Relaxed structures from a DFT study of a free-standing (001) film of 6 cation layers cut from polar orthorhombic (Pca21) Hf0.5Zr0.5O2; polar axis c, Hf and Zr in alternate planes, with 1 × (3 O replaced by 2 N) on each face per 26 Å² cell, faces named by its polarization as cut

They can include metastable forms, forms that only their symmetry keeps from distorting, and reference structures, such as a clean host or a free molecule. Many lattices were held, and may come from another functional. Learned potentials proposed many of the starting structures, and made any amorphous part.

A film (6 Hf, 4 N, 18 O and 6 Zr atoms), relaxed in r2SCAN+rVV10:
34
Lattice="5.0381 0 0 -0.0016 5.2489 0 0 0 28.8" pbc="T T F"
O 0.022 4.658 6.979
O 2.555 2.007 7.774
Hf 1.119 0.611 8.144
Zr 3.958 3.456 8.148
N 2.524 4.666 9.039
N 0.071 2.043 9.288
O 5.021 4.706 9.619
Hf 3.637 0.702 10.425
Zr 1.356 3.407 10.42
O 2.969 2.471 11.253
O 2.101 5.124 11.565
O 4.564 0.677 12.22
O 0.404 3.323 12.232
Zr 3.904 2.456 13.207
Hf 1.04 5.077 13.266
O 2.426 1.131 14.141
O 2.49 3.73 14.155
O 5.01 1.256 14.644
O 4.945 3.854 14.658
Hf 3.56 5.157 15.532
Zr 1.385 2.53 15.592
O 2.925 1.663 16.566
O 2.043 4.309 16.579
O 4.618 5.107 17.235
O 0.45 2.512 17.545
Zr 3.876 1.575 18.379
Hf 1.117 4.281 18.374
O 2.504 0.276 19.182
N 2.59 2.94 19.512
N 0.008 0.316 19.76
Zr 1.44 1.526 20.654
Hf 3.639 4.37 20.657
O 0.036 2.974 21.031
O 2.546 0.326 21.821

A film (6 Hf, 4 N, 18 O and 6 Zr atoms), relaxed in r2SCAN+rVV10:
34
Lattice="5.0381 0 0 -0.0016 5.2489 0 0 0 28.9" pbc="T T F"
O 0.12 4.66 6.977
O 2.591 2.048 7.619
Hf 1.245 0.614 8.139
Zr 4.003 3.438 8.115
N 2.607 4.642 9.214
N 0.114 2.03 9.281
O 0.089 4.726 9.478
Zr 1.323 3.366 10.391
Hf 3.899 0.443 10.727
O 2.768 2.105 11.085
O 5.034 4.121 11.866
O 2.52 4.596 12.009
O 4.891 1.376 12.369
Zr 3.576 2.942 12.936
Hf 1.031 5.244 13.391
O 2.276 1.611 13.795
O 4.984 3.641 14.418
O 2.491 4.081 14.575
O 0.165 0.854 15.104
Zr 1.442 2.455 15.563
Hf 3.948 4.752 16.014
O 2.684 1.102 16.485
O 0.026 3.122 17.068
O 2.507 3.602 17.117
O 4.728 0.295 17.773
Zr 3.577 2.019 18.229
Hf 1.195 4.403 18.542
N 2.232 0.743 19.25
N 2.684 3.311 19.729
O 4.681 1.384 20.081
O 0.264 3.933 20.323
Hf 3.535 5.018 20.566
Zr 1.426 2.008 20.713
O 2.463 0.76 21.923

A film (6 Hf, 4 N, 18 O and 6 Zr atoms), relaxed in r2SCAN+rVV10:
34
Lattice="5.0381 0 0 -0.0016 5.2489 0 0 0 28.8" pbc="T T F"
O 0.026 0.524 6.986
O 2.333 2.998 7.917
Zr 4.011 1.796 8.169
Hf 1.138 4.679 8.226
O 2.807 0.336 9.008
N 4.887 3.432 9.342
N 0.26 0.808 9.581
Hf 3.976 4.905 10.633
Zr 0.967 2.267 10.772
O 2.459 3.631 11.513
O 2.494 0.989 11.634
O 4.953 3.576 12.101
O 5.008 0.937 12.167
Zr 3.513 2.259 13.024
Hf 1.433 4.893 12.99
O 2.819 0.578 14.134
O 2.069 3.218 14.059
O 0.31 4.912 14.735
O 4.578 2.291 14.785
Zr 0.977 3.241 15.843
Hf 3.968 0.585 15.856
O 2.426 1.906 16.74
O 2.508 4.559 16.733
O 5.015 1.847 17.228
N 5.018 4.486 17.387
Zr 3.53 3.234 18.006
Hf 1.405 0.553 18.124
O 2.829 1.696 19.257
N 2.471 4.335 19.544
O 0.346 1.347 19.844
Hf 3.762 0.357 20.62
Zr 1.533 2.786 20.701
O 4.999 4.028 21.126
O 2.671 1.522 21.814
